Ba2Ca2Ag3AuBi4 (space group No. 8) / r²SCAN (remark: doubtful: it includes the strain energy of another functional's geometry) / alloy formation enthalpy from the P-3m1 parent compounds BaCaAu2Bi2 and BaCaAg2Bi2 -2.209 meV per atom